{"compound": "HfPdCu", "space_group": "P4/nmm", "system": "neutral Pd-on-Hf antisite, 24-atom cell, from the pure elements", "method": "PBEsol", "ΔE_f [eV]": 1.76}
{"compound": "Ga4NP2As", "space_group": "Pmm2", "system": "neutral Ga vacancy defect (Vac_Ga) (next to 4 P), vs. pure elements, 32 atoms/cell", "method": "mBEEF", "remark": "doubtful: it includes the strain energy of another functional's geometry", "ΔE_f [eV]": 4.44}
{"compound": "Ca2AgZn5", "space_group": "P21/m", "system": "neutral Zn vacancy defect (Vac_Zn) (8-fold site), vs. pure elements, 32 atoms/cell", "method": "r²SCAN", "ΔE_f [eV]": 1.09}
{"compound": "Pd3Au8", "space_group": "C2/m", "system": "neutral Pd vacancy defect (Vac_Pd) (next to 11 Au and 1 Pd), Au-rich environment, 33 atoms per supercell", "method": "HSE06", "remark": "doubtful: it includes the strain energy of another functional's geometry", "ΔE_f [eV]": 0.62}
{"compound": "Ba3AlSn2O9", "space_group": "P-3m1", "system": "neutral Al interstitial (Al_i), vs. pure elements, 30 atoms/cell", "method": "r²SCAN", "ΔE_f [eV]": -2.78}
{"compound": "Y3Sc5N8", "space_group": "Cm", "system": "neutral N vacancy (site 5 of 8), 32-atom cell, from the pure elements", "method": "SevenNet-l3i5 (machine-learned potential)", "ΔE_f [eV]": 3.35}
{"compound": "PtCu6", "space_group": "I4/mmm", "system": "neutral Cu vacancy defect (Vac_Cu) (site 3 of 3), Pt-rich environment, 35 atoms per supercell", "method": "HSE06", "remark": "doubtful: it includes the strain energy of another functional's geometry", "ΔE_f [eV]": 0.84}
{"compound": "Zn2PBr", "space_group": "I-42d", "system": "neutral Br vacancy defect (Vac_Br), vs. pure elements, 32 atoms/cell", "method": "r²SCAN", "ΔE_f [eV]": 4.01}
{"compound": "Cs4TlBi3", "space_group": "Pmm2", "system": "neutral Bi vacancy defect (Vac_Bi) (site 2 of 3), vs. pure elements, 32 atoms/cell", "method": "HSE06", "remark": "doubtful: it includes the strain energy of another functional's geometry", "ΔE_f [eV]": 1.72}
{"compound": "CsCrVCl6", "space_group": "P312", "system": "neutral interstitial Li atom (Li_i), vs. pure elements, 27 atoms/cell", "method": "r²SCAN", "ΔE_f [eV]": -1.89}
{"compound": "Mn2CoNi5", "space_group": "P4/mmm", "system": "neutral Mn vacancy defect (Vac_Mn) (next to 12 Ni), vs. pure elements, 32 atoms/cell", "method": "r²SCAN", "ΔE_f [eV]": 2.92}
{"compound": "ZrPt6Ag", "space_group": "P4/mmm", "system": "neutral Pt vacancy (next to 2 Ag, 8 Pt and 2 Zr), 32-atom cell, from the pure elements", "method": "PBEsol", "ΔE_f [eV]": 1.76}
{"compound": "Y3Zn2Si4", "space_group": "C2/m", "system": "neutral antisite Zn on the Si sublattice (Zn_Si) (next to 1 Si and 2 Zn), vs. pure elements, 27 atoms/cell", "method": "SevenNet-l3i5 (machine-learned potential)", "ΔE_f [eV]": 0.21}
{"compound": "Pb3SnSSe3", "space_group": "Pmm2", "system": "neutral S interstitial (S_i), vs. pure elements, 32 atoms/cell", "method": "LDA", "ΔE_f [eV]": 1.32}
{"compound": "HfMoSi4", "space_group": "P4/mmm", "system": "neutral Si vacancy defect (Vac_Si) (14-fold site), vs. pure elements, 24 atoms/cell", "method": "r²SCAN", "remark": "doubtful: a label or description may not fit the structure that was computed", "ΔE_f [eV]": 2.54}
{"compound": "ScIn2CrS6", "space_group": "R3", "system": "neutral interstitial Li atom (Li_i), vs. pure elements, 40 atoms/cell", "method": "HSE06", "remark": "doubtful: it includes the strain energy of another functional's geometry", "ΔE_f [eV]": -1.00}
{"compound": "ScPtIn2", "space_group": "C2/m", "system": "neutral Pt-on-In antisite (4-fold site), 32-atom cell, from the pure elements", "method": "HSE06", "remark": "doubtful: it includes the strain energy of another functional's geometry", "ΔE_f [eV]": -0.65}
{"compound": "TiMoCN", "space_group": "P3", "system": "neutral C vacancy, 36-atom cell, from the pure elements", "method": "optPBE-vdW", "remark": "doubtful: it includes the strain energy of another functional's geometry", "ΔE_f [eV]": -0.41}
{"compound": "MgPb5S2Se4", "space_group": "P-1", "system": "neutral antisite Se on the Pb sublattice (Se_Pb) (next to 2 S and 4 Se), vs. pure elements, 36 atoms/cell", "method": "r²SCAN", "remark": "doubtful: it includes the strain energy of another functional's geometry", "ΔE_f [eV]": 2.28}
{"compound": "LaGe5", "space_group": "Immm", "system": "neutral interstitial O atom (O_i), Ge-rich environment, 24 atoms per supercell", "method": "PBEsol", "ΔE_f [eV]": -2.06}
{"compound": "TiHfCN", "space_group": "P4/mmm", "system": "neutral C interstitial (C_i), vs. pure elements, 32 atoms/cell", "method": "PBEsol", "ΔE_f [eV]": 3.66}
{"compound": "Sn2Si4CGe5", "space_group": "R3", "system": "neutral Si vacancy (next to 4 Ge), 24-atom cell, from the pure elements", "method": "PBEsol", "ΔE_f [eV]": 0.81}
{"compound": "In3Ga3PAs5", "space_group": "Pm", "system": "neutral antisite In on the Ga sublattice (In_Ga) (site 2 of 3), vs. pure elements, 24 atoms/cell", "method": "HSE06", "remark": "doubtful: it includes the strain energy of another functional's geometry", "ΔE_f [eV]": 0.29}
{"compound": "Y2Ni3Cu", "space_group": "P63/mmc", "system": "neutral Ni vacancy, 36-atom cell, from the pure elements", "method": "HSE06", "remark": "doubtful: it includes the strain energy of another functional's geometry", "ΔE_f [eV]": 2.02}